{"formula": "short-circuited Rh/o-Hf0.5Zr0.5O2/Rh heterostructure (polar Pca2_1 phase, all layers (111)-oriented)", "case": "6 cation planes thick, ordered alloy, fcc Rh strained to fit the film, abrupt single-domain model, polarization counted from cubic fluorite, with 1/2 O added and 1/2 H added for each outermost cation at its top interface, polarized toward the top interface", "xc": "r2SCAN+rVV10", "remark": "not checked against measurements", "film-center-to-bulk ratio of out-of-plane polarization [%]": 115}
{"formula": "OH on the (101) surface of α-cristobalite SiO2 carrying 4.9 OCH3 groups per nm²", "case": "adsorbed without dissociation, 0.61/nm²", "xc": "rev-vdW-DF2//r2SCAN+rVV10", "remark": "not checked against measurements; at best metastable, as a reacted form is lower in r2SCAN+rVV10", "Ead (negative values indicate attraction to the surface) [eV]": -0.48}
{"formula": "GaN:Li,Nb (4.17 and 4.17 cat%, respectively), layered hexagonal structure with the layers fixed flat", "case": "σ = 0, single SQS configuration, Ga44Li2Nb2N48", "xc": "r2SCAN+rVV10", "effective coordination number of gallium": 3.6, "mean bond length of gallium atoms [Å]": 1.940, "effective coordination number of lithium": 3.6, "mean bond length of lithium atoms [Å]": 2.026, "effective coordination number of niobium": 4.0, "mean bond length of niobium atoms [Å]": 1.970}
{"formula": "O6Pb2TiZr", "sg": "R3m", "case": "Pd-for-Pb substitution (PdPb), substitutional 3a site bonded to 9 O, mean bond length at the site 2.77 Å, atoms exchanged with the pure elemental phases", "xc": "rev-vdW-DF2 with HSE06 band edges", "remark": "a lower state may be missing; not checked against measurements", "defect formation energy with EF halfway between the VBM and CBM [eV]": 2.49, "stable charge state q at midgap EF [e]": 0.00}